First-principles data

## yttrium scandium gallium garnet (Y$_3$Sc$_2$Ga$_3$O$_{12}$)
r2SCAN results
net magnetic moment μ: 0.00 μB/atom

## α-VO(SO$_4$)
r2SCAN+rVV10 results
net magnetic moment μ: 0.14 μB/atom

## Na$_2$Mg$_2$Zr$_4$Ru$_3$ in I4/mmm
r2SCAN results
remark: the magnetic order is undecided
net magnetic moment μ: 0.00 μB/atom

## Ti$_7$C$_6$N in R$\bar{3}$
r2SCAN results
net magnetic moment μ: 0.00 μB/atom

## Nb$_2$Sb$_3$S$_4$ in P2$_1$/m
r2SCAN+D4 results
net magnetic moment μ: 0.00 μB/atom

## Sn$_7$GeW$_8$O$_{33}$ in P1
r2SCAN+U results
net magnetic moment μ: 0.00 μB/atom

## Ti$_5$TaC$_6$ in C2/m
r2SCAN results
net magnetic moment μ: 0.00 μB/atom

## Hg$_3$(BF$_4$)$_2$F$_4$ in P6$_3$
HSE06+D3 results
net magnetic moment μ: 0.00 μB/atom

## Sr2ErNbO6 in C2/m
r2SCAN results
remark: 4f moments left out
net magnetic moment μ: 0.00 μB/atom

## L12 TaRh3 in Pm-3m
r2SCAN results
net magnetic moment μ: 0.00 μB/atom

## Hf$_9$Pd$_8$Sn$_7$ in F$\bar{4}$3m
r2SCAN results
net magnetic moment μ: 0.00 μB/atom

## MoSn$_{15}$Ge$_{16}$Si$_{31}$Br in P1
r2SCAN results
net magnetic moment μ: 0.00 μB/atom

## Ca$_7$AgMg$_{16}$F$_{48}$ in C2/m
r2SCAN0 results
remark: the magnetic order is undecided
net magnetic moment μ: 0.01 μB/atom

## YNi$_2$ in P6/mmm
r2SCAN results
net magnetic moment μ: 0.00 μB/atom

## IrCu$_3$ in P2/c
r2SCAN results
net magnetic moment μ: 0.00 μB/atom

## ordered Ga$_2$Sn$_{0.875}$Si$_{0.125}$O$_5$ in Pmm2
r2SCANh results
net magnetic moment μ: 0.00 μB/atom